monoclinic Ba5CaTe6 (No. 12), 600 K | r2SCAN+rVV10 | Λ_median of heat-carrying phonons: 15 nm | median group speed of heat-conducting phonon modes: 1.6 km s⁻¹ | median relaxation time of heat-carrying phonons: 7.9 ps
double perovskite Ca2GaTaO6, 600 K | r²SCAN | Λ_median of heat-carrying phonons: 13 nm | median group speed of heat-conducting phonon modes: 3.4 km s⁻¹ | median relaxation time of heat-carrying phonons: 3.4 ps
monoclinic FeP2O7 (No. 11) | r2SCAN+U | rms atomic displacement of iron per Cartesian direction at 0 K: 0.044 Å | rms atomic displacement of phosphorus per Cartesian direction at 0 K: 0.044 Å | rms atomic displacement of oxygen per Cartesian direction at 0 K: 0.066 Å
cubic perovskite cesium magnesium fluoride, 300 K | r²SCAN | Λ_median of heat-carrying phonons: 17 nm | median group speed of heat-conducting phonon modes: 2.7 km s⁻¹ | median relaxation time of heat-carrying phonons: 6.7 ps
chalcopyrite Ga2AsP (No. 122) | r²SCAN | phonon free energy Fph(50 K): 40 meV/atom | phonon free energy Fph(100 K): 37 meV/atom | phonon free energy Fph(200 K): 22 meV/atom | phonon free energy Fph(298 K): -4 meV/atom | phonon free energy Fph(600 K): -122 meV/atom | phonon free energy Fph(1000 K): -338 meV/atom
cubic perovskite rubidium lead trichloride, valence-band holes | HSE06+SOC | maximum power factor per unit relaxation time (PF/τ) at 300 K: 1.6 ×10¹⁰ W/(m K² s) | maximum power factor per unit relaxation time (PF/τ) at 600 K: 4.4 ×10¹⁰ W/(m K² s) | maximum power factor per unit relaxation time (PF/τ) at 900 K: 8.1 ×10¹⁰ W/(m K² s)
triclinic Hg2P2O7·2H2O (No. 2), valence-band holes | HSE06+SOC (remark: The holes are so heavy that they may hop rather than move in bands, which the calculation assumes) | Seebeck coefficient (1e+18 cm⁻³ doping, 300 K): 745 μV K⁻¹ | Seebeck coefficient (1e+19 cm⁻³ doping, 300 K): 547 μV K⁻¹ | Seebeck coefficient (1e+20 cm⁻³ doping, 300 K): 347 μV K⁻¹ | Seebeck coefficient (1e+21 cm⁻³ doping, 300 K): 139 μV K⁻¹
monoclinic Ca4Hf4O11 (No. 6) | r²SCAN (remark: signs depend on the cell's orientation) | second-order NLO tensor element d12: -15.3 pm/V | second-order NLO tensor element d33: -12.5 pm/V | second-order NLO tensor element d11: 11.1 pm/V | second-order NLO tensor element d31: -8.12 pm/V | second-order NLO tensor element d13: -7.47 pm/V | second-order NLO tensor element d32: -3.74 pm/V
trigonal Ba3SeS2 (No. 164), valence-band holes | r2SCAN+SOC | maximum power factor per unit relaxation time (PF/τ) at 300 K: 17 ×10¹⁰ W/(m K² s) | maximum power factor per unit relaxation time (PF/τ) at 600 K: 34 ×10¹⁰ W/(m K² s) | maximum power factor per unit relaxation time (PF/τ) at 900 K: 45 ×10¹⁰ W/(m K² s)
monoclinic BaTa2N4 (No. 9) | r²SCAN | index of refraction (polarization at polar angle 62° from z, azimuth 180° from x): 2.184 | nb: 2.315 | index of refraction (polarization at polar angle 28° from z, azimuth 0° from x): 2.332
1T-ZrS2 (P-3m1) | r²SCAN | constant-volume temperature coefficient of the bandgap at 300 K: -0.13 meV/K | band gap ZPR at fixed lattice parameters: -120 meV | fixed-lattice el-ph ΔEg(300 K) including ZPR: -128 meV
monoclinic LaCuTeS (No. 14) | HSE06+SOC | intrinsic conductivity per unit relaxation time (σ/τ) at T = 600 K: 0.00067 ×10¹⁸ per Ω m s | intrinsic conductivity per unit relaxation time (σ/τ) at T = 900 K: 0.021 ×10¹⁸ per Ω m s
monoclinic InF2 (No. 15), valence-band holes | HSE06+SOC | Seebeck coefficient (1e+18 cm⁻³ doping, 600 K): 642 μV K⁻¹ | Seebeck coefficient (1e+19 cm⁻³ doping, 600 K): 444 μV K⁻¹ | Seebeck coefficient (1e+20 cm⁻³ doping, 600 K): 248 μV K⁻¹ | Seebeck coefficient (1e+21 cm⁻³ doping, 600 K): 72 μV K⁻¹
Na3PS4 (I-43m) | r²SCAN | optical dielectric constant: 3.91 | ionic dielectric constant ε_ion: 7.24 | refractive index (RI): 1.98 | birefringence: 0.000 | sub-bandgap reflectance: 0.108 | electronic polarizability: 20.0 Å³ per formula unit
YCo3O6 (C2/m) | r2SCAN+U | rms atomic displacement of yttrium per Cartesian direction at 298 K: 0.068 Å | rms atomic displacement of cobalt per Cartesian direction at 298 K: 0.050 Å | rms atomic displacement of oxygen per Cartesian direction at 298 K: 0.063 Å
monoclinic SrAg2SiSe2S2 (No. 5), electrons in the conduction band | r2SCAN+SOC (remark: The undoped crystal's own electrons and holes change the coefficient by 10 μV/K or more up to 10¹⁸ per cm³ at 900 K, and the second set's often at heavier doping and lower temperature too. Those values hang on the gap, and on giving electrons and holes the same relaxation time. r2SCAN usually makes a gap too narrow. HSE06 gives these bands a gap of 1.35 eV) | highest power factor normalised by the relaxation time at 600 K with a Seebeck coefficient of magnitude no less than 100 microvolts per K: 6.1 ×10¹⁰ W/(m K² s) | highest power factor normalised by the relaxation time at 900 K with a Seebeck coefficient of magnitude no less than 100 microvolts per K: 14 ×10¹⁰ W/(m K² s)
MgInGaS4 (I-4) | r²SCAN | average frequency weighted by the Mg partial VDOS: 255 cm^-1 | average frequency weighted by the In partial VDOS: 126 cm^-1 | average frequency weighted by the Ga partial VDOS: 181 cm^-1 | average frequency weighted by the S partial VDOS: 250 cm^-1
rhombohedral Te4O9 (No. 148), valence-band holes | r2SCAN+SOC | maximum power factor per unit relaxation time (PF/τ) at 300 K: 18 ×10¹⁰ W/(m K² s) | maximum power factor per unit relaxation time (PF/τ) at 600 K: 26 ×10¹⁰ W/(m K² s) | maximum power factor per unit relaxation time (PF/τ) at 900 K: 26 ×10¹⁰ W/(m K² s)
beta-lanthanum pentaborate, 300 K | r²SCAN | 50% thermal conductivity accumulation frequency at 100 nm grain size: 78 cm^-1 | 90% thermal conductivity accumulation frequency at 100 nm grain size: 458 cm^-1
tetragonal SrCa2SbN (No. 123), electrons in the conduction band | r2SCAN+SOC (remark: The undoped crystal's own electrons and holes change the coefficient by 10 μV/K or more up to 10¹⁸ per cm³ at 600 K and up to 10¹⁹ at 900 K, and the second set's often at heavier doping and lower temperature too. Those values hang on the gap, and on giving electrons and holes the same relaxation time. r2SCAN usually makes a gap too narrow. HSE06 gives these bands a gap of 0.87 eV) | maximum power factor per unit relaxation time (PF/τ) at 300 K: 5.2 ×10¹⁰ W/(m K² s) | maximum power factor per unit relaxation time (PF/τ) at 600 K: 14 ×10¹⁰ W/(m K² s) | maximum power factor per unit relaxation time (PF/τ) at 900 K: 25 ×10¹⁰ W/(m K² s)
orthorhombic Mg2ZnSb2 (No. 72) | r²SCAN | rms displacement u_rms of Sb along [100] at T = 298 K: 0.124 Å | b-axis RMS displacement of Sb at 298 K: 0.122 Å | r.m.s. amplitude of thermal vibration of Sb along the c-axis at T = 298 K: 0.126 Å
Cd3ZnS4 (P-43m) | r²SCAN | mean force-constant self-term for Cd: 97 N/m | mean force-constant self-term for Zn: 97 N/m | mean force-constant self-term for S: 131 N/m
orthorhombic barium dititanate (No. 62) | r²SCAN | incompressibility: 99 GPa
monoclinic lanthanum disilicate (No. 14), electrons in the conduction band | r2SCAN+SOC | Seebeck coefficient (1e+18 cm⁻³ doping, 900 K): -653 μV K⁻¹ | Seebeck coefficient (1e+19 cm⁻³ doping, 900 K): -456 μV K⁻¹ | Seebeck coefficient (1e+20 cm⁻³ doping, 900 K): -265 μV K⁻¹ | Seebeck coefficient (1e+21 cm⁻³ doping, 900 K): -111 μV K⁻¹